Calculated properties

compound; space group; system; functional; remark; result; experimental value
LaBC; No. 107; neutral C vacancy, 24-atom host supercell; r2SCAN+D4; -; mean density of states in a window of roughly ±0.4 eV centred on EF 0.370 states/eV per atom; -
tantalum niobium nitride (TaNb5N6); No. 174; -; GGA-PBE; -; computed electronic band gap 0.00 eV; -
ordered PbS0.5Se0.5(11-20) surface; No. 166; t_film = 4.3 Å; GGA-PBEsol; -; ionization potential (IP) 4.82 eV; -
rutile MoO2; P42/mnm; (001) surface, 4.7 Å film; GGA-PBEsol; doubtful: the cells may differ in a second way, such as a distortion that only some of them made, so their differences needn't come from the stated change; "mean density of states in a window of roughly ±0.2 eV centred on EF 0.335 states/eV per atom; largest on-site spin moment 0.000 μ_B"; -
yavapaiite-type SnBaP2O8; -; -; PBE0; -; "computed widest gap in the density of states around EF 6.675 eV; computed energy gap between occupied and unoccupied states 6.675 eV"; optical gap 3.65 eV (UV absorption edge, UV-Vis absorption)
ordered Ga0.5Al0.5N; No. 26; substitutional Fe impurity at the Ga site, 1 of 8 replaced; GGA-PBE; -; "total magnetization of the cell 5 μ_B; largest on-site spin moment 3.752 μ_B"; -
VMo3S7Se; No. 8; neutral S vacancy (site 4 of 7), 24-atom host supercell; PBE+D3(BJ); -; "mean radial displacement of the defect's first coordination shell (positive outward) -0.017 Å; maximum host-atom displacement 0.053 Å"; -
SnSiGe2; P-4m2; -; LDA+SOC; -; mean density of states in a window of roughly ±0.4 eV centred on EF 0.063 states/eV per atom; -
Li2HCl(11-20) surface; No. 166; t_film = 8.3 Å; GGA-PBEsol; -; surface energy 0.35 J/m2; -
ordered Hf0.5Ti0.5Si2(0 1 0) surface; No. 38; t_film = 7.2 Å; r²SCAN; -; mean density of states in a window of roughly ±0.2 eV centred on EF 0.609 states/eV per atom; -
2H-copper indium oxide(11-20) surface; No. 194; t_film = 6.6 Å; r2SCAN+D3(BJ); -; ionization potential (IP) 4.72 eV; -
Si2GeC; No. 115; -; AM05; doubtful: it includes the strain energy of another functional's geometry; mixing energy relative to SiC and SiGe in the F-43m structure 414.1 meV/atom; -
Ga2GeSiO7(0 1 0) surface; No. 8; t_film = 4.1 Å; HSE06@PBE; -; computed direct band gap 2.126 eV; -
In4Ga4SeS3Te4; -; sheet; GGA-PBE; -; E_f -0.45 eV per atom; -
ordered CdS0.25Te0.75; No. 25; -; PET-OMat-S+D3(BJ) (machine-learned potential); -; Debye temperature (elastic) 161.7 K; -
sodium hexafluoroarsenate (NaAsF6); No. 225; -; PET-MAD-S 1.6 (machine-learned potential); -; atomic volume 15.9 Å³/atom; -
ordered Hf0.5Zr0.5O2; No. 11; -; GGA-PBE; -; "computed widest gap in the density of states around EF 4.231 eV; computed energy gap between occupied and unoccupied states 4.231 eV"; -
tantalum tungsten carbide (TaW2C3); No. 187; neutral Ta-on-W antisite defect, 24-atom host supercell; r²SCAN; -; mean density of states in a window of roughly ±0.4 eV centred on EF 0.416 states/eV per atom; -
W3S5Se; No. 8; substitutional Mo impurity at the W site (next to 5 S and 1 Se), 1 of 9 replaced; PBE+D3(BJ); -; "lattice constant a 12.36 Å; unit cell dimension b 3.178 Å; lattice parameter c 9.554 Å; average nearest-neighbor distance at the 6-coordinate dopant site 2.429 Å; volume change per atom -0.099 %"; -
scandium indium aluminum oxide (ScInAl2O6); No. 146; -; r²SCAN; -; E_f -3.03 eV per atom; -
Ni2SbTe2; No. 194; neutral Te vacancy, 30-atom supercell, elemental reference states; r2SCAN+rVV10; doubtful: it includes the strain energy of another functional's geometry; E_form 1.93 eV; -
hexagonal potassium antimonide(0001) surface; -; t_film = 21.4 Å; GGA-PBE; -; electron affinity (EA) 1.87 eV; K3Sb (hexagonal, P63/mmc): electron affinity 1.6 eV (n-type photocathode)
magnesium cadmium zinc selenide (MgCd2ZnSe4); No. 82; -; r2SCAN+D3(BJ); -; Γ-point frequency of the computational cell's topmost phonon branch 297.6 cm^-1; -
KO3Cl phase II; No. 160; substitutional Sr impurity at the K site, 1 of 7 replaced; r²SCAN; doubtful; total magnetization of the cell 1 μ_B; -
rubidium potassium aluminum fluoride (RbKAl2F8); No. 65; neutral Al vacancy, 24-atom host supercell; revTPSS; -; "total magnetization of the cell 1 μ_B; largest on-site spin moment 0.501 μ_B"; -
HfTiCN(11-20) surface; No. 160; t_film = 6.3 Å; PET-MAD-S 1.6 (machine-learned potential); -; surface energy 3.39 J/m2; -
rock-salt hafnium monocarbide; -; substitutional Y impurity at the Hf site, 1 of 16 replaced; DFT-LDA; -; mean density of states in a window of roughly ±0.4 eV centred on EF 0.154 states/eV per atom; -
TaNbN2; Pmm2; neutral Nb vacancy (site 1 of 2), 24-atom cell, from the pure elements; GGA-PBEsol; -; E_form 4.10 eV; -
GaAl4As4Sb; Cm; Te substituting for As (site 4 of 4), 1 in 12; PET-OMat-S (machine-learned potential); -; substitution energy E_sub 0.54 eV; -
ε-indium monoselenide; -; substitutional Sn impurity at the In site (site 2 of 2), +1.5% biaxial strain in the (0001) plane, 1/16 doping; PBE+D3(BJ); -; "lattice constant a 4.085 Å; lattice parameter c 16.37 Å; average nearest-neighbor distance at the 4-coordinate dopant site 2.770 Å; volume change per atom 0.044 %"; -
AlOCl; Pmmn; -; PBE0@PBE; -; "computed widest gap in the density of states around EF 8.202 eV; computed energy gap between occupied and unoccupied states 8.202 eV"; -
orthorhombic LaScO3; Pnma; (001) surface, 11.3 Å film; MACE-MPA-0+D3(BJ) (machine-learned potential); -; surface energy 1.48 J/m2; -